DFT results

compound & symmetry & method & volume [Å³ per atom] \\
\hline
triclinic HfTa2W4 & P1 & r²SCAN & 17.5 \\
monoclinic NaOsSiO5 & C2/c & HSE06 & 11.6 \\
tetragonal Ca2Pd5Au2Bi & P4/mbm & r²SCAN & 19.4 \\
trigonal TiSbO2 & P-3m1 & r2SCAN+U+rVV10 & 17.1 \\
tetragonal Hf2TiN4 & P4122 & r²SCAN & 12.4 \\
SrMoAs2 & I-42d & r2SCAN+rVV10 & 26.6 \\
Mg9V16O25 & C2/m & r2SCAN+U & 9.8 \\
monoclinic LaGeO2(PO4) & P21/c & r2SCAN+rVV10 & 12.2 \\